At the r²SCAN+rVV10 level, the band of the antisymmetric N-C stretch of CH3 bonded to N (the higher in wavenumber of 2 such; 2 modes per cell) at the reacting site after the step O-H* + HfCp(NMe2)3 → O-Hf(NMe2)3* + CpH on α-cristobalite SiO2(101) with a single-silanol density of 4.9 nm⁻² (simulation cell of 1.6 nm²) (remark: the product may have lower forms) shows a mean length of the stretching bonds of 1.450 Å and a Cartesian force constant between the bond's two atoms (along the bond) of 20.4 eV/Å².